First-principles data

formula & space group & case & method & remark & lowest plasmon resonance energy (max-conductivity or avg. polarization) [eV] \\
\hline
NaMgPdAgBiSb & #160 & - & r2SCAN+rVV10, for the best-conducting or the mean polarisation & - & 2.19 \\
Cs3Ge & I-43m & wavelength: 555, thickness: 200 & r2SCAN, for the best-conducting or the mean polarisation & - & 1.46 \\
GaSn9 & #82 & wavelength: 633, thickness: 10 & r2SCAN, for the best-conducting or the mean polarisation & - & 0.75 \\
SrMg3Cd2 & #191 & - & r2SCAN, for the best-conducting or the mean polarisation & - & 8.99 \\
Na4Li2GeSbS2 & P42/mcm & - & r2SCAN, for the best-conducting or the mean polarisation & - & 3.07 \\
Pd3CuZn5 & #162 & - & r2SCAN, for the best-conducting or the mean polarisation & above a zero of ε1 at 3.16 eV that is too damped to count & 13.55 \\
Ta3NbS8 & #44 & - & r2SCAN, for the best-conducting or the mean polarisation & - & 1.12 \\
SiC2 & Pbam & - & r2SCAN+rVV10, for the best-conducting or the mean polarisation & - & 2.08 \\